Simulation summary

Formula; Symmetry; Functional; SR exact-exchange weight from optimal tuning [%]; WF spread Ω for the orbital used to tune the hybrid [Å²]
GaAlN2; Pmc21; an optimally tuned hybrid (PBE-based); 26.3; 1.38
Cs2Mo3O10; C2/c; an optimally tuned hybrid (PBE-based); 21.4; 1.04
chalcopyrite copper aluminum disulfide; -; an optimally tuned hybrid (PBE-based); 26.0; 3.09
Ag2CdGeSe2S2; Fmm2; an optimally tuned hybrid (PBE-based); 31.0; 2.36
MgScInSe4; Imma; an optimally tuned hybrid (PBE-based); 32.6; 5.04
MoPoO5; P21/c; an optimally tuned hybrid (PBE-based); 19.7; 1.07
Ba4SrO5; I4/m; an optimally tuned hybrid (PBE-based); 23.6; 1.70
CdSiN2; Pna21; an optimally tuned hybrid (PBE-based); 23.0; 1.48
HgBe2Se3; C222_1; an optimally tuned hybrid (PBE-based); 33.2; 2.57
ZnGa2GeAsP3; Cm; an optimally tuned hybrid (PBE-based); 22.2; 3.27
KLiCuPO4; P3_2; an optimally tuned hybrid (PBE-based); 37.2; 2.01
Li4GaAl3O8; P1; an optimally tuned hybrid (PBE-based); 33.5; 0.90
chalcopyrite lithium gallium telluride; -; an optimally tuned hybrid (PBE-based); 35.0; 2.88
Zn5S3F4; C222_1; an optimally tuned hybrid (PBE-based); 37.6; 1.94
Na2ZnH2Te; Pnma; an optimally tuned hybrid (PBE-based); 44.3; 2.88
BeSiAs2; P-4m2; an optimally tuned hybrid (PBE-based); 26.8; 2.92
beta-zinc pyrovanadate; C2/m; an optimally tuned hybrid (PBE-based); 20.4; 1.00
kotoite-type cadmium orthoborate; -; an optimally tuned hybrid (PBE-based); 29.9; 0.90
monoclinic gallium telluride; C2/m; an optimally tuned hybrid (PBE-based); 28.2; 3.47
HgCd5Te2Se4; C2; an optimally tuned hybrid (PBE-based); 34.6; 3.50
CsSi; C2/c; an optimally tuned hybrid (PBE-based); 26.0; 7.04
AgCu2TaTe4; P-42m; an optimally tuned hybrid (PBE-based); 25.2; 3.54
rubidium metatitanate; Cmce; an optimally tuned hybrid (PBE-based); 25.4; 1.31
Cs6RbSiAs7S15; P1; an optimally tuned hybrid (PBE-based); 28.4; 2.42